We ran MACE-MPA-0 (machine-learned potential) on ordered Mg0.5Zn0.5Se (Cm) and found that its lowest optical phonon frequency at Γ (imaginary shown as negative) is 50.85 cm^-1.
When GeSb2Se4 (I-4m2) is calculated with SevenNet-l3i5 (machine-learned potential), the lowest optical phonon frequency at Γ (imaginary shown as negative) is -111.4 cm^-1.
When ordered Cd0.5Zn0.5Se (R3m) is calculated with PW91, the lowest optical phonon frequency at Γ (imaginary shown as negative) is 33.27 cm^-1.
We ran LDA on GaS (R-3m) and found that its lowest optical phonon frequency at Γ (imaginary shown as negative) is 73.03 cm^-1.
When W2MoSi6 (C222) (at 5 GPa) is calculated with GGA-PBEsol, the lowest optical phonon frequency at Γ (imaginary shown as negative) is 159.3 cm^-1.
We ran PET-OMat-S (machine-learned potential) on a sheet of AlN (+0.8% biaxial strain in its plane) and found that its lowest optical phonon frequency at Γ (imaginary shown as negative) is 386.2 cm^-1.
When beta-gallium(III) nitride (+2.4% biaxial strain in the (001) plane, other dimensions held) is calculated with GGA-PBEsol, the lowest optical phonon frequency at Γ (imaginary shown as negative) is 493.5 cm^-1 and the mean high-frequency relative permittivity is 6.295. Experimentally, unstrained GaN (zinc blende, F-43m) has an electronic permittivity of 5.35 (single crystal, 300 K).
When CdAg2Sn (Fm-3m) is calculated with GGA-PBE, the lowest optical phonon frequency at Γ (imaginary shown as negative) is 76.15 cm^-1.
When Na4Br3Cl (Pm-3m) is calculated with GGA-PBEsol, the lowest optical phonon frequency at Γ (imaginary shown as negative) is 58.73 cm^-1.
We ran MACE-MPA-0 (machine-learned potential) on Sc3Ga2Al3N8 (Pm) and found that its lowest optical phonon frequency at Γ (imaginary shown as negative) is 113.0 cm^-1.
We ran GGA-PBEsol on Al2InSb3 (P3m1) and found that its lowest optical phonon frequency at Γ (imaginary shown as negative) is 39.14 cm^-1.
When ordered CsI0.75Br0.25 (Im-3m) (at 6 GPa) is calculated with GGA-PBE, the lowest optical phonon frequency at Γ (imaginary shown as negative) is 38.23 cm^-1, the mean high-frequency relative permittivity is 3.863, the polarization-averaged long-wavelength refractive index is 1.966 and the ne − no is 0.000.
We ran GGA-PBEsol on Mo2NbV (P2/m) and found that its lowest optical phonon frequency at Γ (imaginary shown as negative) is 188.4 cm^-1.
When ordered GeS0.25Se0.5Te0.25 (Cm) is calculated with PET-OMat-S (machine-learned potential), the lowest optical phonon frequency at Γ (imaginary shown as negative) is 47.21 cm^-1.
When AlAs2In2Sb (P3m1) (at 3 GPa) is calculated with r²SCAN, the lowest optical phonon frequency at Γ (imaginary shown as negative) is 33.24 cm^-1.
When Ga5N4Sb (I-4m2) is calculated with PET-OMAD-S (machine-learned potential), the lowest optical phonon frequency at Γ (imaginary shown as negative) is 19.89 cm^-1.